Computed values

- single Fe adatom on monolayer WS2: HSE06+D3(BJ)//r²SCAN+rVV10 (remark: the same calculation in r2SCAN+rVV10 missed its lab check on metal adatoms) Ead, free-atom reference (negative for exothermic adsorption) -0.778 eV
- pristine MgO(100), ordered monolayer of the alcohol C12H26O (R-OH → RO* + H*, R = dodecyl, H* on a surface anion): rev-vdW-DF2 (remark: this kind of calculation missed its lab check; at one density or more, protons moved, so the layer isn't quite the equation's product) grafting density giving the lowest per-molecule energy (of 3.25, 3.79 and 4.55) 4.55 molecules/nm²
- amorphous InGaO_x (In/Ga = 1/5), O atom (bonded to 1 In and 2 Ga; 3.05 Å from the defect) at interstitial H (charge +1; as a hydroxyl; nearest metals Ga at 2.3 Å, Ga at 2.5 Å, In at 2.5 Å, Ga at 2.6 Å and Ga at 3.0 Å): DFT (r2SCAN) (remark: not checked against measurements; a learned potential made the glass; without the cell's charged background, about 0.2 eV higher per unit of positive charge; with the core hole its sign may differ) initial-state O 1s core-level binding energy shift relative to the O average in the defect-free film -0.17 eV, O 1s BE shift (initial state only, same atom, defective minus pristine) -0.03 eV
- YF3(010) + 1 YF3 unit, reaction Y* + 3 F* + 3 Hacac(g) → Y(acac)3(g) + 3 HF(g) at the added Y atom (originally bonded to 6 F), 1.66 nm² cell: rev-vdW-DF2//r²SCAN+rVV10 (remark: r2SCAN+rVV10 missed its lab check on which materials etch) overall reaction energy per atom removed 1.87 eV